Calculated properties

Task: estimate the HSE06 hybrid DFT result for neutral Sr on the Ba site (next to 1 Ba, 12 Mg and 3 Sr) in intermetallic Ba3SrMg8 (P3m1, no. 156) (36-atom supercell).
Answer: N(E) within ~0.4 eV of EF 0.672 states/eV per atom

Task: estimate the DFT-LDA result for Hf1 S3 Se3 Ti1 Zr1 (R3, no. 146) (remark: doubtful: it includes the strain energy of another functional's geometry).
Answer: E_mix (ref. Hf2ZrS3Se3 and Ti2ZrS3Se3, both R3) 8.011 meV/atom